Computed values

We ran r2SCAN on BaMg₂Ni₉ (R-3m) and found that its calculated band gap is 0.00 eV.